Calculated properties

[r2SCAN] amorphous indium gallium zinc oxide with an atomic ratio of In:Ga:Zn = 2:1:2, In atom (neighbours O at 2.07, 2.15, 2.21, 2.23, 2.23 and 2.25 Å; nearest metal Zn at 3.02 Å; 4.19 Å from the defect) at interstitial H (charge 0; as H on metal; nearest metals Zn at 1.7 Å, Zn at 2.8 Å, Ga at 2.9 Å, In at 3.2 Å and In at 3.3 Å) (remark: a learned potential made the glass; the structure isn't a minimum in HSE06; this form is never the stable one in HSE06): site-projected s spin magnetisation (PAW sphere) = -0.001 electrons, p-electron spin moment of the atom within its PAW sphere = 0.001 electrons, atomic d spin population ρd within the PAW radius = 0.001 electrons
[HSE06-D3(BJ)//r²SCAN+rVV10 with a ωB97M-V cluster correction] H-covered Si(001)-2×1, reaction Si2Cl6(g) + H* → SiCl3* + SiHCl3(g) (exchange with a surface group; the two bonds swap partners) at a surface Ge atom next to Si, 2.36 nm² cell (remark: not checked against measurements): reactant adsorption energy (negative if bound) = -0.65 eV, energy of reaction ΔEr (reactants and products both separated) = -0.83 eV, ΔE (separated reactants → adsorbed products, before desorption) = -1.22 eV, E_des of the gas-phase product = 0.40 eV
[ωB97M-V//r²SCAN+rVV10] HfCl4 adsorbed on AlN(10-10) with one OH on each top Al and one H on each top N, 1.08 intact molecules per nm² (remark: not checked against measurements; the surface is metastable, as it has a lower form): adsorption energy (negative if bound) = -2.60 eV
[rev-vdW-DF2//r²SCAN+rVV10] N adsorbed on clean Al(110), coverage 13.3 nm⁻², reaction NH3(g) → N(surface) + 3/2 H2(g), 0.90 nm^2 surface supercell (remark: r2SCAN+rVV10 missed its lab check; a rebuilt layer, which a real surface needn't reach): average reaction energy from zero to this coverage = -1.35 eV
[transition-state theory on ωB97M-V//r²SCAN+rVV10] β-Si3N4(0001) surface with OH and NH densities of 6.0 and 6.0 nm⁻², respectively, reaction O-[C3H9Si]* + HfCl4 → O-HfCl3* + [C3H9Si]Cl at a full inhibitor layer of (dimethylamino)trimethylsilane (bound by SiMe3(NMe2) + H* → SiC3H9* + C2H7N; 2.0 per nm²), 1.50 nm² slab cell, gas phase at 10 Pa (remark: not checked against measurements; the slab has a lower form; with estimated vibrations): log10 of the site-normalised net rate (s⁻¹) at 150 °C, parallel reactions not considered = -16.2, log10 of the site-normalised net rate (s⁻¹) at 250 °C, parallel reactions not considered = -13.3, log10 of the site-normalised net rate (s⁻¹) at 350 °C, parallel reactions not considered = -11.3
[PBEsol ΔSCF on r²SCAN+rVV10 geometries] OH-terminated α-cristobalite SiO2(101) bearing 4.9 single Si–OH groups per square nanometer, Cl atom (in Cl2HHfSe; bonded to Hf; one of 2 alike) of the adsorbed product of the step O-HfCl3* + H2Se → O-HfCl2(SeH)* + HCl (earlier: HfCl4 binds at O-H and loses Cl as HCl), adsorbate coverage of 0.61 per nm² (remark: not checked against measurements; the product may have lower forms): Cl 2p3/2 core-level shift with respect to Hf-bound Cl in gaseous HfCl4 = -1.47 eV
[RPBE] θ-TaN [P-6m2], Ga migration by the vacancy mechanism, path: the lowest for long-range travel within one plane, on Ta's site, paired with a vacancy of Ta (remark: a rival form or path lies close; not checked against measurements): ΔP_min, lowest principal value of the transition-state elastic dipole tensor less the orientational average of the ground-state one (P > 0 for expansion) = 3.8 eV, middle eigenvalue of ΔP = P_saddle − ⟨P_ground state⟩, with ⟨ ⟩ the average over orientations (positive for lattice expansion) = 10.3 eV, maximum eigenvalue of the elastic dipole difference P_saddle − ⟨Pgs⟩, with ⟨ ⟩ the average over orientations (positive = expansive) = 11.7 eV
[HSE06] Si, Cu substitutional, μ_tot(q = -1) = 0 μB, μ_tot(q = -2) = 1 μB (remark: the spin is unsure): ΔQ (-1/-2) = 1.39 amu^½ Å, maximum atomic displacement between charge states -1 and -2 = 0.08 angstrom